First-principles data

| Crystal | Case | Method | Remark | E_t − E_v (+1/-1), a-In2O3 [eV] |
|---|---|---|---|---|
| H_i near the a-HfO2/a-In2O3 interface | host a-In2O3, depth from interface 1: 0.9 Å, bonded neighbors: 1 O at q = +1, 2 In at q = -1 | TASK | one site in one model; one charge is only metastable; its depth differs with its charge; the same calculation in HSE06 missed its lab check | 3.00 |